With PET-MAD-S 1.6 (machine-learned potential), we obtain for ordered SnSi₂.₅Ge₂.₅C in R3m a G_Hill of 47.72 GPa, a modulus of elasticity (Hill average) of 120.3 GPa, a second-order elastic constant C11 of 142.3 GPa, a second-order elastic constant C12 of 52.36 GPa, a second-order elastic constant C13 of 44.20 GPa and a second-order elastic constant C33 of 189.8 GPa.
With GFN1-xTB (tight binding), we obtain for SnSi5C6 in P3m1 (remark: without LO-TO splitting) a highest optical phonon frequency at Γ of 880 1/cm.
With rev-vdW-DF2, we obtain for BP in P6₃/mmc (at 3 GPa) a bulk elastic modulus of 93 GPa. Experiment gives BP (F-43m) at ambient pressure a bulk modulus of 173 GPa.
With GGA-PBEsol, we obtain for F₃FeK in P4/mmm (+4.5% shear strain between [001] and [110]) a calculated electronic band gap of 0.00 eV.
Calculations on Ba2TiPbO6 in P4/mmm with GGA-PBEsol (remark: doubtful: it includes the strain energy of another functional's geometry) yield a formation enthalpy of -2.46 eV/atom.
Calculations on CGeSi₃ in R3m (+3.6% biaxial strain in the (0001) plane) with GGA-PBE yield a volume per atom of 18.0 Å3/atom.
With GGA-PBEsol, we obtain for Pd2TeSeS2 in Pc (+2.4% uniaxial strain along [001]) (remark: doubtful: it relaxed to a cell whose proportions differ from the given one's by over 8%) a volume per atom of 21.4 Å3/atom.
With HSE06@PBE, we obtain for GaAl3PSb3 in Cm a calculated minimum direct energy gap of 1.025 eV.